Calculated properties

## wet step in which aqueous H2PO4⁻ breaks the Sn-O bond of Sn(CH3)(OH)2-OSn(OH)2CH3 (tin-oxo resist cluster model), 3 extra explicit H2O, [etchant] = 1 M, incoming ligand coordinates to the metal first
B3LYP-D4/C-PCM results
remark: this method missed its lab check; rough, as its top isn't a saddle; the metal has fewer neighbors than in many solids, so may react far more easily than its film; the metal may hold too few waters; ωB97M-V's barriers on metals are below measured ones; forms with a further bridge, which can be much lower, were left out
free-energy increase ΔG at 25 °C between the two states identified by ωB97M-V as setting the barrier: 34.9 kJ/mol